Calculated properties

bare Ni(111), ordered monolayer of the sulfonic acid C12H26O3S (R-SO3H → RSO3* + ½ H2, R = dodecyl), 3.21 molecules per nm², 1 per cell; optB88-vdW on rev-vdW-DF2 geometries (remark: not checked against measurements); SAM formation energy per molecule vs the unfunctionalized surface and gas-phase precursor (negative if exothermic) -2.53 eV
MoC (P-6m2), migration of the Na interstitial; RPBE on r²SCAN geometries (remark: not checked against measurements); in-plane migration barrier, (001) plane 0.65 eV; migration barrier in all three dimensions 1.34 eV; transition-state solution energy of Na, highest saddle, vs. elemental bulk Na 11.34 eV
amorphous oxide with a metal composition of In:Ga:Zn = 2:3:1, Ga atom (bonded to 4 O; 2.95 Å from the defect) at an O vacancy (charge +2; the missing O was bonded to 2 In and 2 Ga; nearest metals Ga at 2.2 Å, In at 2.4 Å, In at 2.5 Å, Ga at 3.0 Å and Ga at 3.3 Å); r²SCAN (remark: not checked against measurements; a learned potential made the glass; without the cell's charged background, about 0.2 eV higher per unit of positive charge; with the core hole its sign may differ); initial-state gallium 1s core-electron binding energy minus its mean value in the film without defects -0.04 eV; initial-state chemical shift of the Ga 1s XPS binding energy from the same atom's defect-free value -0.23 eV
β-Si3N4(0001) surface with 6.0 F atoms and 6.0 NH groups per nm², etch step (*N)2SiF2 + FNO(g) → (*N)SiF3 + *N(NO) (FNO breaking the Si-N back bond; once the site has reacted with 1 HF; the site also has a dative bond to *NH2), 1.50 nm² cell; rev-vdW-DF2//r²SCAN+rVV10 (remark: not checked against measurements); energy of adsorption before reaction (negative = favourable) -0.28 eV; energy of the product state with respect to the non-interacting reactants 0.37 eV
MgF2(110), reaction Mg(CF3COO)* + F* + CF3COOH(g) → Mg(CF3COO)2* + HF(g) at a top Mg atom (originally bonded to 5 F), 1.58 nm² cell; RPBE//r²SCAN+rVV10 (remark: not checked against measurements; a state may be metastable); reaction energy of the ligand's uptake 0.59 eV
amorphous Ga-Zn oxide (Ga:Zn = 1:1), Zn atom (bonded to 4 O and 1 H; to 4 O without the defect; 1.82 Å from the defect) at interstitial H (charge -1; as H on metal; nearest metals Zn at 1.6 Å, Zn at 1.8 Å, Ga at 2.9 Å, Zn at 3.2 Å and Zn at 3.3 Å); r²SCAN (remark: such values missed their lab check; a learned potential made the glass; usually not the lowest form at this charge); ⁶⁷Zn quadrupole coupling C_Q (eQV_zz/h) 7.8 MHz; η_Q 0.63
amorphous In-Ga-Zn oxide (In:Ga:Zn = 3:1:2), O atom (bonded to 3 In and 1 Zn; 3.16 Å from the defect) at an O vacancy holding two H (charge 0; as two H on metals; the missing O was bonded to 4 In; nearest metals In at 2.1 Å, In at 2.2 Å, In at 2.5 Å, In at 2.5 Å and Ga at 3.6 Å); LAK on r²SCAN geometries (remark: such values missed their lab check; a learned potential made the glass); ¹⁷O C_Q -2.16 MHz
pristine (111) facet of Pt, ordered monolayer of the phosphonic acid C8H19O3P (R-PO(OH)2 → RPO3* + H2, R = octyl), 4.28 molecules per nm², 2 per cell; optB88-vdW on rev-vdW-DF2 geometries (remark: not checked against measurements; noisy by about 0.05 eV); work function of the unfunctionalized surface 6.00 eV